First-principles data

crystal & space group & system & functional & remark & result \\
\hline
Al7 Ga4 Sc3 & C2/m & - & DFT (r2SCAN) & - & density 4.16 g/cm³; energy above competing phases 45 meV/atom; cohesive energy 3.85 eV/atom; states at Fermi level 0.40 per eV per atom \\
Ir1 Sn2 Y3 & Pnma & neutral vacancy on the Ir sublattice & DFT (r2SCAN) & - & change of the net moment by a vacancy 1 μB \\
half-Heusler TaIrGe(111) surface & - & - & DFT (r2SCAN) & may be polar & surface energy 2.25 J/m2 \\
Ti2TaO2N & Amm2 & - & DFT (PBEsol) & - & formation energy -2.23 eV/atom \\
Na2ReO4 & I4/mmm & - & DFT (r2SCAN) & - & bulk modulus 109 GPa \\
C6 Ta2 Y2 Zr3 & R3̄m & - & DFT (r2SCAN) & - & shear modulus 53 GPa; Young's modulus 143 GPa \\
KSc(CO3)2 & R-3 & - & hybrid DFT (HSE06) & - & computed band gap 5.81 eV \\
O13 Se3 Zn4 & F4̄3c & - & hybrid DFT (HSE06) & - & computed band gap 5.48 eV \\
Au1 Br28 C15 Hf30 Sn1 Te1 & Cm & - & DFT (r2SCAN) & - & volume 24.1 Å³/atom \\
ordered Cu₃PSe₂.₅S₁.₅ & Pm & - & DFT (r2SCAN) & - & volume 19.1 Å³/atom \\
Hf1 La1 Mo1 S10 Ta1 W2 & P2₁/m & - & r2SCAN+rVV10 & - & volume 21.1 Å³/atom \\
LaCu5P3 & Cmcm & - & DFT (r2SCAN) & - & volume 14.9 Å³/atom \\
Ba1 Ca2 Pb4 S7 & C2/m & - & r2SCAN+rVV10 & - & volume 26.4 Å³/atom \\
PtAg2 & Immm & (101) surface, slab: large & the study of adsorption in BEEF-vdW (on RPBE's structures) & - & spread of the adsorption energy of OH over BEEF-vdW's ensemble 0.15 eV; spread of the adsorption energy of OOH over BEEF-vdW's ensemble 0.29 eV; spread of the adsorption energy of OH less that of OOH over BEEF-vdW's ensemble 0.19 eV \\
Hf1 O3 Tl2(001) surface & Pnma & - & DFT (r2SCAN) & - & surface energy 0.25 J/m2 \\
C6 Ta1 Ti3 W2 & P6₃mc & - & DFT (r2SCAN) & - & volume 10.3 Å³/atom \\
lithium calcium silicate & I4̄2m & - & PBEsol, at the ground state's structure & - & estimated depth of Ce³⁺'s 5d level below the conduction band 1.45 eV \\
As1 Sc1 Zr2 & P4₂/n & - & DFT (r2SCAN) & - & volume 20.8 Å³/atom \\
Al18 O32 Zn5 & R3m & - & hybrid DFT (HSE06) & - & formation energy -2.87 eV/atom \\
Cs2 Ge1 Mg1 Se4 & I4̄2m & - & HSE06+D3 & - & computed least direct gap 3.24 eV; computed band gap with spin-orbit coupling 2.84 eV; density 4.71 g/cm³; energy above competing phases 34 meV/atom \\
B1 Be4 P1 S4 & Pmn2₁ & - & DFT (r2SCAN) & - & volume 13.9 Å³/atom \\
H1 Mg3 Ti2 & Cmcm & - & DFT (r2SCAN) & - & magnetic moment 0.00 μB/atom \\
MnHfO3 & R-3 & - & DFT (r2SCAN) & - & density 7.72 g/cm³; energy above competing phases 54 meV/atom; cohesive energy 6.61 eV/atom \\
Co2 Ir1 Pd5 Pt2 & P4/mmm & - & DFT (r2SCAN) & - & shear modulus 78 GPa; Young's modulus 208 GPa \\